Computed values

With HSE06 on r2SCAN geometries, we obtain for a Ga atom (bonded to 6 O at 1.92 to 2.14 Å) in amorphous InGaZnO4 (defect-free, quenched sample 5) (remark: such values missed their lab check; a learned potential made the glass) a ⁷¹Ga quadrupolar coupling constant C_Q of -9.0 MHz.